Computed values

With rev-vdW-DF2, we obtain for the band of the antisymmetric N-H stretch of NH2 bonded to Hf and N (one mode per cell) at the reacting site after the step O-HfCl3* + N2H4 → O-HfCl2(NHNH2)* + HCl (earlier: HfCl4 binds at O-H and loses Cl as HCl) on α-cristobalite SiO$_{2}$(101) surface with 4.9 single silanol groups per nm² (cell area 1.6 nm²) (remark: the product may have lower forms) a mean internuclear distance r of the bonds taking part in the stretch of 1.025 Å.
With rev-vdW-DF2, we obtain for the band of the Si-H stretch of SiH bonded to three Si (4 modes per cell) at the reacting site before the step Si-H* + SiCl4 → Si-SiCl3* + HCl on H-terminated Si(100)-(2×1) (one H per dimer atom) (cell area 1.2 nm²) a mean internuclear distance r of the bonds taking part in the stretch of 1.505 Å.
With r²SCAN+rVV10, we obtain for the band of the C-C stretch of CH3 bonded to C (mixed with the wag of CH2 bonded to C and Si; one mode per cell) at the reacting site after the step N-H* + Si(nPr)Cl3 → N-Si(nPr)Cl2* + HCl on β-phase Si$_{3}$N$_{4}$ (0001) surface with areal densities of 6.0 NH$_{2}$/nm² and 6.0 NH/nm² (cell area 1.5 nm²) (remark: the product may have lower forms) a mean internuclear distance r of the bonds taking part in the stretch of 1.523 Å, a Cartesian harmonic force constant k coupling the two atoms along their bond of 18.3 eV/Å² and a contribution of the assigned motion to the band of 50 %.